compound & symmetry & system & functional & remark & result & experiment \\
\hline
monoclinic SbAs3S2Se4 & No. 8 & - & r2SCAN+D3(BJ) & - & CBM effective mass 0.31 mₑ & - \\
orthorhombic B3N2P & No. 44 & +3.6% (100) biaxial strain & MACE-MPA-0 (machine-learned potential) & doubtful: it relaxed to a cell whose proportions differ from the given one's by over 8% & frequency of the lowest Γ-point optical mode (negative values denote imaginary frequencies) 303.8 cm^-1 & - \\
trigonal SrCd2N2 (strontium cadmium nitride) & No. 164 & - & r2SCAN & - & calculated density 6.845 g/cm^3; mean nearest-neighbour distance 2.397 Å; lattice constant a 3.793 Å; unit-cell edge length c 6.627 Å; average nearest-neighbor distance at the 4-coordinate Cd site 2.394 Å & - \\
cubic Cu-In compound Cu2In & No. 227 & - & SOGGA11 & - & ΔEf -0.03 eV/atom & Cu2In (η, P63/mmc): formation enthalpy -0.0829 eV/atom \\
trigonal MgCd2S2Te & No. 156 & +1.5% (0001) biaxial strain & DSH & - & calculated bandgap energy 1.57 eV & - \\
orthorhombic Ta-Nb-Mo compound TaNbMo8 & No. 65 & - & rVV10 & doubtful: it includes the strain energy of another functional's geometry & mixing enthalpy with respect to I4/mmm TaMo4 and I4/mmm NbMo4 0.121 meV per atom & - \\
orthorhombic NbTiSi (niobium titanium silicide) & No. 69 & - & r2SCAN & - & ρ(300 K) 31.8 μΩ·cm & - \\
BeCuAgGeS4 & I-4 & - & HSE06 & - & calculated minimum direct band gap 1.713 eV; reciprocal of the direction-averaged inverse hole effective mass 0.482 mₑ & - \\
rhombohedral Ta-W-Nb compound Ta2W4Nb & No. 166 & - & PET-MAD-S 1.6 (machine-learned potential) & - & bulk modulus 187 GPa & - \\
orthorhombic distrontium cuprate (Sr2CuO3) & No. 71 & ε_[001] = +2%, uniaxial & r2SCAN & - & near-Fermi-level density of states (DOS, window half-width ≈ 0.2 eV) 0.120 states/eV per atom; total energy per atom referenced to zero strain 3.031 meV per atom; uniaxial stress (+ tensile, − compressive) 3.267 GPa & - \\
cubic ZrRhAs (zirconium rhodium arsenide) & No. 216 & - & PBEsol & - & frequency of the lowest Γ-point optical mode (negative values denote imaginary frequencies) 196.8 cm^-1; average electronic part of the relative permittivity 16.77; direction-averaged n(0) 4.095; optical birefringence (extraordinary minus ordinary) 0.000 & - \\
orthorhombic Ag2ZnSiS2Te2 & No. 42 & - & rev-vdW-DF2 & - & near-Fermi-level density of states (DOS, window half-width ≈ 0.4 eV) 0.103 states/eV per atom & - \\
tetragonal Na3LiO2 (sodium lithium oxide) & No. 115 & - & PBEsol & - & average volume per atom 12.7 Å^3/atom & - \\
tetragonal aluminum selenide (Al2Se3) & No. 109 & - & r2SCAN & - & highest Γ-point phonon frequency of the simulation cell 460.9 cm^-1 & - \\
orthorhombic GaHBr & No. 71 & - & PET-MAD-S 1.6 (machine-learned potential) & - & average volume per atom 26.0 Å^3/atom & - \\
CsCl-type InLa & - & - & PBEsol & - & bulk modulus 54 GPa & - \\